Calculations on an O vacancy near the interface of SiO2 on the polar faces of GaN (3.0 Å into the amorphous SiO2 from interface 1, the Ga face, (0001), of GaN against SiO2, total charge 0, reaction: Si-Si + H2O → Si-OH + H-Si) with HSE06 + transition-state theory with a kT/h prefactor (remark: one path at one site in one model; may include a change elsewhere in the stack; not checked against measurements) yield a log10(k$_{f}$/s⁻¹) with zero-point energy correction at 125 °C of 1.0, a log10(k$_{f}$/s⁻¹) with zero-point energy correction at 400 °C of 6.1, a log10(k$_{reverse}$ [s⁻¹]) at 125 °C, incl. ZPE of -8.5 and a log10(k$_{reverse}$ [s⁻¹]) at 400 °C, incl. ZPE of 0.5.
With r2SCAN on HSE06 geometries, we obtain for the C–C complex (C$_{\mathrm{O}}$–C$_{\mathrm{O}}$) in ordered Hf$_{0.5}$Zr$_{0.5}$O$_{2}$ in Pc, monoclinic (polar orthorhombic phase, Hf and Zr in alternate (001) planes, charge +1, spin 1/2, on the O site with 2 Hf and 2 Zr at a mean 2.19 Å and the O site with 2 Hf and 2 Zr at a mean 2.19 Å, about C1 symmetry, nucleus: Hf with 6 O at 2.03 to 2.26 Å and 1 C at 2.43 Å, 2.43 Å from the atom with the most spin) (remark: this charge is never the stable one) a net spin within the atom's Voronoi cell of 0.006 electrons.